HSE06-D3(BJ)//r2SCAN+rVV10 run on α-cristobalite SiO2(101) with 4.9 single silanols per nm², reaction O-Si(OEt)3* + H → O-Si(OEt)2(OCHMe)* + H2 (hydrogen abstraction by a radical; following O-H* + Si(OEt)4 → O-Si(OEt)3* + EtOH; the grafted Si is bonded to one O of the surface), 1.63 nm² cell (remark: not checked against measurements; no other adsorption site was searched) finished: reactant adsorption energy (negative if bound) = 0.03 eV
HSE06-D3(BJ)//r2SCAN+rVV10 run on (100)-(2×1) Si0.5Ge0.5 with one H on each dimer atom, etch step (*Ge)2(*SiH)GeF + HF(g) → (*Ge)(*SiH)GeF2 + *GeH (HF breaking the Ge-Ge back bond), 1.22 nm² surface cell (remark: not checked against measurements; one random arrangement of the alloy) finished: adsorption energy before reaction (negative if bound) = -0.48 eV, reaction energy with the separated reactants as the zero of energy = 0.16 eV
ωB97M-V//r2SCAN+rVV10 run on hydroxylated wurtzite ZnO(10-10), with 3.0 terminal OH, 3.0 bridging OH and 3.0 H2O per nm², reaction O-H* + ZrCl4 → O-ZrCl3* + HCl (first ligand exchange), 1.34 nm² cell (remark: not checked against measurements; other bonds change too) finished: adsorption energy before reaction (negative if bound) = -2.49 eV, reaction energy from separated reactants to separated products = -1.17 eV, ΔE_rxn from the separated reactants to the adsorbed products, prior to desorption = -1.20 eV, product desorption energy = 0.03 eV
rev-vdW-DF2//r2SCAN+rVV10 run on bare anatase TiO2(001) surface, etch step CH3F(g) → CH3 (on 1 O) + F (on 1 Ti) (CH3F breaking its C-F bond), 1.28 nm² surface cell (remark: not checked against measurements) finished: adsorption energy before reaction (negative if bound) = -0.55 eV, reaction energy with the separated reactants as the zero of energy = -2.34 eV
HSE06-D3(BJ)//r2SCAN+rVV10 with a CCSD(T) cluster correction run on Ge(100)(2×1) with two Cl atoms per dimer (one on each Ge), etch step (*Ge)2(*GeCl)GeCl + H2O(g) → (*Ge)2(*GeCl)Ge(OH) + HCl(g) (H2O replacing Cl), 1.28 nm² surface cell (remark: not checked against measurements) finished: reactant adsorption energy (negative if bound) = -0.49 eV, reaction energy from separated reactants to separated products = 0.56 eV, ΔE (separated reactants → adsorbed products) = 0.38 eV, desorption energy of the gas-phase product = 0.18 eV
rev-vdW-DF2//r2SCAN+rVV10 run on Cl-terminated Si(001)-(2×1) with rebonded SB steps, reaction SiCl2(g) + Cl* → SiCl3* (insertion in a surface bond) at a surface Si atom that is rebonded to a step, 4.73 nm² surface cell (remark: not checked against measurements) finished: adsorption energy before reaction (negative if bound) = -0.61 eV, reaction energy with the separated reactants as the zero of energy, to the product = -1.71 eV
RPBE//r2SCAN+rVV10 run on fluorinated α-Al2O3(0001), with 15.3 F per nm², ligand transfer F* + AlCl(CH3)2 → Cl* + AlF(CH3)2, which hands Cl to a top Al atom (originally bonded to 3 O and 3 F; already with 1 Cl in place of as many F), 1.37 nm² cell (remark: not checked against measurements) finished: adsorption energy before reaction (negative if bound) = 0.26 eV, reaction energy from the separated reactants to the separated products, in the surface's lowest form found = 1.29 eV
ωB97M-V//r2SCAN+rVV10 run on β-ZrF4(100) carrying one extra ZrF4 formula unit, ligand transfer F* + Hhfac → hfac* + HF, which hands hfac to the added Zr atom (originally bonded to 6 F), 1.54 nm² surface cell (remark: not checked against measurements) finished: adsorption energy before reaction (negative if bound) = -1.13 eV, reaction energy from the separated reactants to the separated products = -0.59 eV, ΔE_rxn (separated reactants → adsorbed products, before desorption) = -0.21 eV